{"compound": "Ge2SSe", "space_group": "Pmn21", "method": "PW91", "CBM effective mass [m0]": 0.28}
{"compound": "C1 Hf1 N1 Zr1", "space_group": "P6̄m2", "system": "ε_biax = -3% in the (0001) plane", "method": "DFT (PBEsol)", "remark": "doubtful: it includes the strain energy of another functional's geometry", "strain energy [meV atom⁻¹]": 16.18}
{"compound": "Ag1 Br1 Cl1 Na1", "space_group": "R3m", "system": "ε_biax = +0.75% in the (0001) plane", "method": "DFT (PBEsol)", "out-of-plane strain ε_⊥ for the (0001) orientation [%]": -0.972}
{"compound": "ZrSiC2", "space_group": "R3m", "method": "PBE0", "calculated minimum direct band gap [eV]": 2.425}
{"compound": "Nb1 Si6 Ta2", "space_group": "C222", "method": "DFT (r2SCAN)", "remark": "doubtful: it includes the strain energy of another functional's geometry", "heat of formation [eV atom⁻¹]": -0.47}
{"compound": "vacancy-ordered double perovskite Cs2WCl6", "space_group": "Fm-3m", "method": "AM05", "density of states N(E) averaged over approximately E_F ± 0.2 eV [states/eV per atom]": 1.429}
{"compound": "Ga4PAs3", "space_group": "Amm2", "system": "+3.6% uniaxial strain along [100], other dimensions held", "method": "GFN1-xTB (tight binding)", "strain energy [meV atom⁻¹]": 9.430, "σ_uniaxial (tensile > 0) [GPa]": 3.420}
{"compound": "CoPtNi2", "space_group": "Pmmm", "method": "EAM (force field)", "G_VRH [GPa]": 61.41, "modulus of elasticity (Hill average) [GPa]": 166.8, "Poisson's ratio from the Hill-averaged bulk and shear moduli": 0.358, "longitudinal wave speed c_L in a polycrystal [km/s]": 4.578, "S-wave velocity of the polycrystalline material [km/s]": 2.151, "Debye temperature derived from elastic moduli [K]": 318.3}